Simulation summary

formula & space group & method & electron effective mass [m_e] \\
\hline
RbCrOsO6 & P312 & r²SCAN & 25.00 \\
TlAs$_{4}$O$_{6}$Br & P6/mmm & r²SCAN+rVV10 & 0.96 \\
K$_{5}$InBr$_{6}$ & C2/m & r²SCAN+rVV10 & 0.90 \\
Li$_{2}$FeO$_{3}$ & C2/m & r²SCAN+U & 2.70 \\
AgGaCl$_{4}$ & I$\bar{4}$ & r²SCAN+rVV10 & 0.48 \\
CsBeVTe$_{3}$ & P2$_{1}$/m & r²SCAN+rVV10 & 3.70 \\
Cs2SnI5Br & I4mm & r²SCAN+rVV10 & 0.25 \\
NaScS$_{2}$ & R$\bar{3}$m & r²SCAN & 0.75 \\
C$_{20}$H$_{19}$Br & Pc & r²SCAN+rVV10 & 3.30 \\
Sr$_{2}$LaNbO$_{6}$ & P2$_{1}$/c & r²SCAN & 1.10 \\
hexagonal Y$_{2}$O$_{3}$ & P$\bar{3}$m1 & r²SCAN & 0.85 \\
TlCuScF$_{6}$ & C2 & r²SCAN & 35.00 \\